First-principles data

In$_2$AlAsSb$_2$ in F222, #22 (+3% biaxial strain in the (001) plane, other dimensions held) was studied in TPSS, where its density of states within about 0.2 eV of the Fermi level equals 0.434 states/eV per atom, its energy relative to the unstrained cell equals 15.35 meV/atom and its mean in-plane stress, positive in tension equals 3.447 GPa.
Pb2ZrNbO6 in P4mm (+1.2% biaxial strain in the (001) plane) was studied in r²SCAN+rVV10, where its density of states within about 0.2 eV of the Fermi level equals 0.261 states/eV per atom.